Simulation summary

We ran DFT (PBEsol) on boron- and lanthanum-codoped wurtzite AlN, with 4.17% and 4.17% of cation sites occupied, respectively (stress-free, one quasi-random Al44B2La2N48 cell, single domain) (remark: not checked against measurements) and found that its piezoelectric modulus e33 is 1.64 C m⁻², its piezoelectric modulus e31 is -0.61 C m⁻², its piezoelectric modulus e15 is -0.44 C m⁻² and its e31,f is -1.14 C m⁻².
We ran r²SCAN+rVV10 with HSE06 band edges on H at the S position (HS) in 3R-MoS2 (space group R3m, #160) (on the 3a site with 3 Mo neighbours at a mean 2.40 Å, with the pure elements as reservoirs) (remark: not checked against measurements) and found that its energy of defect formation with the Fermi level at the gap centre is 2.71 eV and its equilibrium charge state for a mid-gap Fermi level is 0.00 e.